First-principles data

[ωB97M-V//r2SCAN+rVV10] (100) surface of β-ZrF4, reaction Zr* + 4 F* + 3 Al(CH3)3(g) → Zr vacancy + ZrF(CH3)3(g) + 3 AlF(CH3)2(g) at a top Zr atom (originally bonded to 6 F), simulation cell with a 1.54 nm² cross-section parallel to the surface (remark: r2SCAN+rVV10 missed its lab check on which materials etch): overall reaction energy, normalised to the number of atoms removed = 4.43 eV
[rev-vdW-DF2//r2SCAN+rVV10] amorphous HfO2 with 6.7 F per nm², reaction Hf* + 4 F* + 3 Ga(NMe2)3(g) → Hf vacancy + HfF(NMe2)3(g) + 3 GaF(NMe2)2(g) at a top Hf atom (originally bonded to 5 F and 1 O), 1.19 nm² cell (remark: r2SCAN+rVV10 missed its lab check on which materials etch; one patch of a glass that a learned potential made; the surface is metastable, as it has a lower form): overall reaction energy, normalised to the number of atoms removed = 4.63 eV
[r2SCAN+rVV10] fluorine-passivated α-Al2O3(0001) with 15.3 fluorine atoms per nm², reaction Al* + 3 F* + iPrOH(g) → Al vacancy + AlF2(OiPr)(g) + HF(g) at a top Al atom (originally bonded to 3 O and 3 F), simulation cell with a 1.37 nm² cross-section parallel to the surface (remark: this method missed its lab check on which materials etch): overall reaction energy, normalised to the number of atoms removed = 5.32 eV
[HSE06-D3(BJ)//r2SCAN+rVV10] AlF3 in its bulk form in R-3c, etch reaction AlF3(s) + 2 HBr(g) → AlFBr2(g) + 2 HF(g) (remark: only r2SCAN+rVV10 has a lab check's verdict): overall reaction energy, normalised to the number of atoms removed = 3.41 eV
[rev-vdW-DF2//r2SCAN+rVV10] (100) surface of β-ZrF4, reaction Zr* + 4 F* + pyridine(g) → Zr vacancy + ZrF4(py)(g) (py = pyridine) at a top Zr atom (originally bonded to 6 F), simulation cell with a 1.54 nm² cross-section parallel to the surface (remark: not checked against measurements): overall reaction energy, normalised to the number of atoms removed = 1.56 eV